{"formula": "KLiMnO2", "sg": "C2/m", "case": "spins ferromagnetic", "xc": "HSE06", "magnetic moment per atom [μB/atom]": 1.00}
{"formula": "Na3TaSeTe3", "sg": "R3m", "xc": "PBEsol", "arithmetic mean of the Voigt and Reuss shear moduli [GPa]": 5.56, "modulus of elasticity (Hill average) [GPa]": 15.22, "elastic modulus C11 [GPa]": 26.27, "elastic modulus C12 [GPa]": 15.58, "elastic modulus C13 [GPa]": 14.31}